Computed values

compound  space group  system  functional  remark  result
Mo2Ga  I4/mmm  -  r2SCAN  -  ρλ perpendicular to the c-axis 9.736 10⁻¹⁶ Ω m²; ρλ figure of merit for c-axis transport 8.475 10⁻¹⁶ Ω m²
Sc4ZrTi3In4  C2/m, #12  -  HISS  doubtful: the cell isn't fully relaxed  mean atomic volume 21.6 A^3/atom
BaPtSn3  I4mm, #107  -  AM05  -  formation energy from the elements -0.72 eV/atom
BaSnS2  Pm, #6  -  HSE06  -  formation energy from the elements -1.38 eV/atom
Ti2Ag2InGa  P-6m2, #187  -  PBEsol  -  ρλ perpendicular to the c-axis 27.27 10⁻¹⁶ Ω m²; ρλ figure of merit for c-axis transport 5.178 10⁻¹⁶ Ω m²; Hill-averaged Poisson ratio 0.304; longitudinal sound speed in the polycrystalline material 4.846 km/s; polycrystalline transverse sound velocity 2.573 km/s; Debye characteristic temperature from elastic data 332.4 K
CaBiBO4  C2/m, #12  -  r2SCAN  -  lowest optical phonon frequency at Γ (imaginary shown as negative) 29.77 cm⁻¹; average ε∞ 3.856; zero-frequency electronic refractive index (directional average) 1.964
ScRuZn2  I4/mmm, #139  -  rev-vdW-DF2  -  electronic density of states near the Fermi level (within about 0.2 eV) 0.371 states/eV per atom; average vF 5.977 10⁵ m/s
BeZn4S5  I-4m2  -  HSE06  without LO-TO splitting  highest phonon wavenumber at q = 0 (without LO–TO splitting) 567 cm⁻¹
CuPtAl2  Cmmm, #65  -  PBEsol  doubtful: it relaxed to a cell whose proportions differ from the given one's by over 8%  electronic density of states near the Fermi level (within about 0.2 eV) 0.249 states/eV per atom; average vF 10.46 10⁵ m/s; G_VRH 49.05 GPa; modulus of elasticity (Hill average) 134.0 GPa; orientationally averaged unscreened plasma frequency 7.439 eV; ab-plane unscreened plasma frequency 7.156 eV
YWN3  Pm, #6  -  PBEsol  -  CBM effective mass 0.27 m_0
FrLuSe2  R-3m, #166  -0.8% equibiaxial strain in (10-10)  HSE06  -  calculated direct band gap 2.824 eV
PbZn3TeSeS2  Pm  -  MACE-MPA-0 (machine-learned potential)  -  polycrystalline transverse sound velocity 1.517 km/s; Debye characteristic temperature from elastic data 170.9 K
GeSi7  I-42m, #121  +2% equibiaxial strain in (001)  PBEsol  -  calculated direct band gap 0.283 eV
BaRhPO6  P312, #149  -  SevenNet-0+D3(BJ) (machine-learned potential)  -  formation energy from the elements -1.78 eV/atom
RbKSb2S4  C2, #5  +0.8% equibiaxial strain in (001)  PET-OMat-S+D3(BJ) (machine-learned potential)  -  lowest optical phonon frequency at Γ (imaginary shown as negative) 44.47 cm⁻¹
Na4Ca4As3P  P-43m, #215  -  HLE16  -  CBM effective mass 1.02 m_0
In3AlO6  P-6m2, #187  +1.6% axial strain in the [11-20] direction  r2SCAN  -  mean atomic volume 12.3 A^3/atom
Rb2MgGeTe4  I-42m, #121  +0.8% equibiaxial strain in (100)  GLLB-SC  -  calculated direct band gap 1.896 eV
Zr2AgAs4  P-4m2  -  PBEsol  -  calculated VBM–CBM gap 0.00 eV
HgZn3Se4  P-43m, #215  -  r2SCAN  without LO-TO splitting  highest phonon wavenumber at q = 0 (without LO–TO splitting) 206 cm⁻¹
ZnInF6  R-3  -  PET-MAD-S 1.6 (machine-learned potential)  -  B0 28 GPa
CdSn  Pm-3m, #221  -  MACE-MPA-0 (machine-learned potential)  -  formation energy from the elements 0.08 eV/atom
MgAcGeBr  R-3m  at 0.5 GPa  r2SCAN+D3(BJ)  -  lowest optical phonon frequency at Γ (imaginary shown as negative) 38.13 cm⁻¹
ReFeCo  P3m1, #156  -  PET-OMat-S (machine-learned potential)  -  elastic stiffness coefficient c44 67.64 GPa; Hill-averaged Poisson ratio 0.336; longitudinal sound speed in the polycrystalline material 4.520 km/s; polycrystalline transverse sound velocity 2.245 km/s; Debye characteristic temperature from elastic data 321.6 K
VCo3Al2  P4/mmm, #123  +2.4% [001] uniaxial strain, lateral dimensions fixed  PET-OMat-S (machine-learned potential)  -  strain energy per atom 5.156 meV per atom; uniaxial stress σ (positive in tension) 5.590 GPa
TiTaAl  P63/mmc, #194  -  r2SCAN  -  ρ(300 K) 32.1 μΩ·cm
InTaF6  Fm-3m  -  LDA  -  harmonic mean of the directional hole effective masses 0.957 m_0; elastic stiffness coefficient c11 44.22 GPa; elastic stiffness coefficient c12 7.59 GPa; elastic stiffness coefficient c44 0.25 GPa
MnAl2  P4/mmm, #123  -  r2SCAN  -  lattice parameter a 4.292 Å; unit cell dimension c 2.659 Å; ρ 3.692 g cm⁻³; mean nearest-neighbour distance 2.524 Å; average distance from Al to its 10 nearest neighbors 2.755 Å
Ta2SiC  P63/mmc, #194  -  PBEsol  -  electronic density of states near the Fermi level (within about 0.2 eV) 0.326 states/eV per atom; G_VRH 123.2 GPa; modulus of elasticity (Hill average) 315.1 GPa; elastic stiffness coefficient c11 339.6 GPa; elastic stiffness coefficient c12 153.4 GPa; elastic stiffness coefficient c13 200.9 GPa
SnGe3  R3m  +1% biaxial strain in the (0001) plane  GFN1-xTB (tight binding)  -  strain energy per atom 1.890 meV per atom; ⟨σ∥⟩ (tension positive) 1.135 GPa
Ir2SbAsSe2  P21, #4  -0.75% axial strain in the [001] direction  r2SCAN0  -  calculated VBM–CBM gap 2.57 eV
InSnTe3  P-31m, #162  -  optB88-vdW  -  electronic density of states near the Fermi level (within about 0.4 eV) 0.264 states/eV per atom